Simulation summary

C_1 on monolayer MoSe2 by r2SCAN+rVV10 -> distance to the nearest Se atom (at the easiest hop's saddle) 1.90 Å, height above the clean surface's outermost atom (at the easiest hop's saddle) -0.20 Å, Bader charge (at the easiest hop's saddle) -0.76 e, magnitude of its Hirshfeld spin moment (at the easiest hop's saddle) 0.00 μB
isolated Si atom adsorbed on the basal plane of single-layer 1T-HfSe2 by r2SCAN+rVV10 (remark: may depend on the cell and k-mesh) -> distance to the nearest Se atom (at the easiest hop's saddle) 2.39 Å, height above the clean surface's outermost atom (at the easiest hop's saddle) 1.31 Å, Bader charge (at the easiest hop's saddle) 0.87 e, magnitude of its Hirshfeld spin moment (at the easiest hop's saddle) 0.18 μB